Calculated properties

With RPBE//r2SCAN+rVV10, we obtain for the etch step (*Ge)SiCl3 + Cl(g) → *Ge• + SiCl4(g) (Cl• breaking the last Si-Ge back bond, from the Si side; once the site has reacted with 2 Cl2; Ge in place of three of the site's Si neighbours) on (2×1) Si(100) with Cl on every dimer atom, one each (1.18 nm² cell) (remark: r2SCAN+rVV10 missed its lab check on barriers; a lower path may exist; includes the strain of a crowded layer; other bonds change too; semilocal DFT tends to lower or remove radicals' barriers) a reverse activation barrier relative to the adsorbed products of 5.95 eV.

With HSE06-D3(BJ)//r2SCAN+rVV10, we obtain for the reaction O-SiH2(NHtBu)* + NH3 → O-SiH2(NH2)* + tBuNH2 (co-reactant's ligand exchange; following O-H* + SiH2(NHtBu)2 → O-SiH2(NHtBu)* + tBuNH2; the grafted Si is bonded to one O of the surface) on α-cristobalite SiO2(101) with 4.9 single silanols per nm² (1.63 nm² cell) (remark: r2SCAN+rVV10 missed its lab check on barriers; a higher saddle may lie on the way; a lower path may exist; the by-product is still bonded) an Ea,rev (from adsorbed products) of 0.25 eV.